Simulation summary

r2SCAN+D3(BJ) gives the point defect Bi_Sb in CaCu₂O₄Sb₂Se₂ [C2/m, monoclinic] (1/8 substitution) a length of lattice vector a of 5.292 angstrom, a b lattice parameter of 5.292 angstrom, a unit-cell edge length c of 13.01 angstrom, a mean dopant-site bond length (CN = 4) of 2.204 angstrom and a change in average atomic volume of 0.564 %.
HSE06 predicts that CsInP₂Zn(100) surface [C2/m, monoclinic] (d_slab = 13.3 Å) has an electron affinity of 2.55 eV.
SevenNet-l3i5 (machine-learned potential) gives AgAsPbS₃ [P2₁/c, monoclinic] an E_f of -0.27 eV/atom.
r2SCAN+rVV10 gives the point defect Co_Zn (site 2 of 5) in zinc sulfide [Cm, monoclinic] (1/15 substitution) a substitution energy E_sub of 1.10 eV.
HSE06 predicts that HgZnS2 [Cm] has a calculated E_gap of 1.52 eV.
PET-OMat-S (machine-learned potential) gives the point defect Mo_Ta in Ni₃Ta [P6₃/mmc, hexagonal] (1/6 substitution) a substitution energy E_sub of 1.33 eV.
r²SCAN predicts that Na5InO4 [Pmmn] has a length of lattice vector a of 7.364 angstrom, a b lattice parameter of 7.573 angstrom and a unit-cell edge length c of 5.453 angstrom.
PBEsol gives Mo₄Nb₂W₃(0001) surface [P-3m1, trigonal] (d_slab = 16.6 Å) a workfunction of 4.14 eV.
rev-vdW-DF2 gives a sheet of CuO2 [R-3m] (4 layers) a cleaving energy of 0.51 J/m^2.
r²SCAN predicts that La₂P₂PtRh(11-20) surface [P-6m2, hexagonal] (d_slab = 4.1 Å) has a DOS within ~0.2 eV of EF of 0.677 states/eV per atom.
r²SCAN gives a neutral Rh-on-Ni antisite (site 3 of 3) in Fe4RhNi3 [Pmma] (32-atom cell, from the pure elements) (remark: doubtful: the cells may differ in a second way, such as a distortion that only some of them made, so their differences needn't come from the stated change) a formation enthalpy of -0.52 eV.
r2SCAN+SOC predicts that SnTe₄Zr(110) surface [Imma, orthorhombic] (d_slab = 5.6 Å) (remark: doubtful: it includes the strain energy of another functional's geometry) has a specific surface energy of 0.25 J/m^2.
vdW-DF-C09 predicts that the (11-20) surface of Ru2IrCo4 [R3m] (3.9 Å film) (remark: doubtful: it includes the strain energy of another functional's geometry) has a specific surface energy of 3.37 J/m^2.
r2SCAN+D3(BJ)-ATM gives the point defect As_Te (next to 4 Cd) in Cd₃HgTe₄ [Amm2, orthorhombic] (1/16 substitution) a calculated widest DOS gap near the Fermi level EF of 0.586 eV and a calculated E_LUMO − E_HOMO of 0.000 eV. Experimentally, Cd0.75Hg0.25Te (alloy, F-43m) has an optical gap of 1.15 eV (film, electrodeposited as x = 0.72, annealed at 300 C with Hg loss, optical absorption).
HSE06 gives Ge₂Mg₂O₈Sn [C2/m, monoclinic] an electron band mass of 0.33 m₀.
r2SCAN+SOC gives La₆PS₅(010) surface [C2/m, monoclinic] (d_slab = 18.6 Å) a workfunction of 2.02 eV.